DFT results

- Si: silicon with 1 C and 2 N added, and 1 Si removed, structure 509351: PBEsol relative energy (starting structure = 0) -2.04 eV